Formula	Space group	System	Functional	Compressive Cauchy stress at a compressive strain of 0.8% [GPa]	Compressive Cauchy stress at a compressive strain of 2% [GPa]	Compressive Cauchy stress at a compressive strain of 4% [GPa]	Compressive Cauchy stress at a compressive strain of 6% [GPa]
Ru	Fm-3m, #225	[110] compression with full transverse and shear relaxation	RPBE	3.77	9.92	21.5	35.3